DFT results

With transition-state theory on ωB97M-V//r2SCAN+rVV10, we obtain for the reaction O-[C4H12NSi]* + Hf(MeCp)2Me2 → O-Hf(MeCp)2Me* + [C4H12NSi]Me (Hf(MeCp)2Me2 = dimethylbis(methylcyclopentadienyl)hafnium) at a full inhibitor layer of bis(dimethylamino)dimethylsilane (bound by SiMe2(NMe2)2 + H* → SiC4H12N* + C2H7N; 2.1 per nm²), less one molecule per cell, on amorphous SiO2 with 4.1 OH per nm² (1.45 nm² cell, gas at 10 Pa) (remark: not checked against measurements; a higher saddle may lie on the way; from a constrained structure, not a true saddle; one patch of a glass that a learned potential made; the reference layer relaxed to a lower form; the slab has a lower form; the true top may be higher; with estimated vibrations) a log10 of the net rate per site in s⁻¹, ignoring competing reactions (150 °C) of -25.8, a log10 of the net rate per site in s⁻¹, ignoring competing reactions (250 °C) of -21.4 and a log10 of the net rate per site in s⁻¹, ignoring competing reactions (350 °C) of -18.3.

Calculations on the reaction [C4H7O2]* + MoO2Cl2 → Cl* + [C4H7O2]MoO2Cl at a full inhibitor layer of butanoic acid (bound by nPrCOOH + NH2* → C4H7O2* + NH3; 4.3 per nm²), less one molecule per cell, on a-Si3N4 surface bearing 4.3 NH2 groups and 4.3 NH groups per nm² (1.16 nm² cell, gas at 10 Pa) with transition-state theory on r2SCAN+rVV10 (remark: not checked against measurements; an unconfirmed saddle; its edge-sharing tetrahedra may be unusually reactive; one patch of a glass that a learned potential made; the slab has a lower form; with estimated vibrations) yield a log10 of the net rate per site in s⁻¹, ignoring competing reactions (250 °C) of -9.2, a log10 of the net rate per site in s⁻¹, ignoring competing reactions (400 °C) of -7.3 and a log10 of the net rate per site in s⁻¹, ignoring competing reactions (550 °C) of -6.1.

With transition-state theory on rev-vdW-DF2//r2SCAN+rVV10, we obtain for the reaction O-H* + MoO2Cl2 → O-MoO2Cl* + HCl at a full inhibitor layer of butyl(dimethylamino)dimethylsilane (bound by SiMe2(nBu)(NMe2) + H* → SiC6H15* + C2H7N; 2.7 per nm²) on a-Al2O3 (7.2 OH/nm²) (1.11 nm² cell, gas at 10 Pa) (remark: not checked against measurements; one patch of a glass that a learned potential made; the slab has a lower form; with estimated vibrations) a log10 of the net rate per site in s⁻¹, ignoring competing reactions (250 °C) of -15.5, a log10 of the net rate per site in s⁻¹, ignoring competing reactions (400 °C) of -12.3 and a log10 of the net rate per site in s⁻¹, ignoring competing reactions (550 °C) of -10.2.